CoPd12Cu3 (space group #123) by r²SCAN+SOC -> MCA constant 0.30 MJ/m³, magnetic anisotropy energy (MAE) 0.43 meV per magnetic atom, magnetization due to electron spin 0.18 T
RbLu(SO4)2 (space group P2/c), electrons by HSE06+SOC -> (PF/τ)_max (600 K) 10 ×10¹⁰ W/(m K² s), (PF/τ)_max (900 K) 14 ×10¹⁰ W/(m K² s)